crystal & case & theory & remark & result \\
\hline
magnesium oxide & C$_\text{O}$, spin magnetic moments of 3 and 2 μB in charge states +1 and 0, respectively & HSE06 & - & charge-state transition level (1+/0) referenced to the VBM 2.45 eV; donor ionization energy (1+/0) 4.09 eV \\
Zn at the Σ7 (321)[-111] symmetric tilt grain boundary in bcc Mo & substituting for Mo, 5.38 solute atoms per nm² & LAK + Landauer transport & the same calculation in r2SCAN missed its lab check on pure metals' clean boundaries; may not be converged & increase in resistance-area product over the clean boundary 0.456 fΩ m²; areal resistance 1.26 fΩ m²; average probability of electron reflection 59.1 %; conductance per area from the Landauer formula 0.4696 ×10¹⁵ S/m² \\